First-principles data

- Al3 Ga2 Ge1 La6 (space group C2): HSE03 (remark: doubtful: the cell and its end members may not have kept one structure) energy of mixing from La2AlGa and La2AlGe in the Amm2 structure -3.136 meV/atom